First-principles data

crystal; space group; method; result
monoclinic RaGd2Si3O10; P2_1/m, no. 11; r2SCAN meta-GGA; "Bader partial charge averaged over Ra sites 1.70 e; Bader partial charge averaged over Gd sites 2.24 e; Bader partial charge averaged over Si sites 3.32 e; Bader partial charge averaged over O sites -1.61 e"
rhombohedral Na8CeSi6O18; R-3m, no. 166; r2SCAN meta-GGA; "closest Si–O contact distance 1.58 Å; closest Ce–O contact distance 2.23 Å; closest Na–O contact distance 2.29 Å"